Computed values

We ran transition-state theory on HSE06-D3(BJ)//r2SCAN+rVV10 on the reaction Ru(tmm)(CO)3 → Ru(tmm)(CO)2* + CO (Ru(tmm)(CO)3 = tricarbonyl(trimethylenemethane)ruthenium) on Si-CH3-terminated amorphous SiO2 (4.1 groups per nm²) (1.45 nm² supercell, gas pressure 10 Pa) (remark: r2SCAN+rVV10 missed its lab check on sticking probabilities; may include the release of crowding strain; one patch of a glass that a learned potential made; the saddle may be that of another motion; the slab may have a lower form) and found that its Arrhenius activation energy referenced to the adsorbed state at 250 °C is 1.79 eV, its log10[k(250 °C)/s⁻¹] for the adsorbed precursor state reacting is -2.4, its log10 of the backward rate constant (s⁻¹) at 250 °C is 9.3 and its log10 of the reactive uptake coefficient at 250 °C is -14.3.

We ran transition-state theory on r2SCAN+rVV10 on the reaction Ru(tmm)(CO)3 → Ru(tmm)(CO)2* + CO (Ru(tmm)(CO)3 = tricarbonyl(trimethylenemethane)ruthenium) at a full inhibitor layer of butylphosphonic acid (bound by BuPO3H2 + H* → PC4H10O3* + H2; 5.1 per nm²) on 2×1-reconstructed Si(100) with both atoms of each dimer terminated by one H apiece (1.18 nm² supercell, gas pressure 10 Pa) (remark: not checked against measurements; a surface atom is drawn up, over an unknown barrier; from a constrained structure, not a true saddle; its electronic state is in doubt; other bonds change too; with estimated vibrations) and found that its Arrhenius activation energy referenced to the adsorbed state at 250 °C is 5.78 eV, its log10 of the frequency factor for reaction of the adsorbed molecule in s⁻¹ at 250 °C is 14.4, its log10[k(250 °C)/s⁻¹] for the adsorbed precursor state reacting is -41.3 and its log10 of the reactive uptake coefficient at 250 °C is -54.5.

When the reaction [CHO2]* + HfCl4 → Cl* + [CHO2]HfCl3 at a full inhibitor layer of HCOOH (bound by HCOOH + NH2* → CHO2* + NH3; 4.3 per nm²), less one molecule per cell, on amorphous Si3N4 with 4.3 NH2 and 4.3 NH per nm² (1.16 nm² cell, gas at 10 Pa) is calculated with transition-state theory on r2SCAN+rVV10 (remark: not checked against measurements; an unconfirmed saddle; its edge-sharing tetrahedra may be unusually reactive; one patch of a glass that a learned potential made; the slab has a lower form; with estimated vibrations), the Arrhenius activation energy referenced to the adsorbed state at 250 °C is 1.39 eV, the log10 of the frequency factor for reaction of the adsorbed molecule in s⁻¹ at 250 °C is 13.1, the log10[k(250 °C)/s⁻¹] for the adsorbed precursor state reacting is -0.3, the log10 of the backward rate constant (s⁻¹) at 250 °C is 6.9 and the log10 of the reactive uptake coefficient at 250 °C is -2.6.

When the reaction SiMe2(nOct)(NMe2) → C12H28NSi* + H* (by C-H scission; SiMe2(nOct)(NMe2) = (dimethylamino)dimethyl(octyl)silane) on clean tungsten (110) surface (1.48 nm² supercell, gas pressure 10 Pa) is calculated with transition-state theory on r2SCAN+rVV10 (remark: this method missed its lab check on sticking probabilities; crowded by its periodic images), the Arrhenius activation energy referenced to the adsorbed state at 250 °C is 0.19 eV, the log10 of the frequency factor for reaction of the adsorbed molecule in s⁻¹ at 250 °C is 12.2, the log10[k(250 °C)/s⁻¹] for the adsorbed precursor state reacting is 10.4, the log10 of the backward rate constant (s⁻¹) at 250 °C is 2.3 and the log10 of the reactive uptake coefficient at 250 °C is 0.0.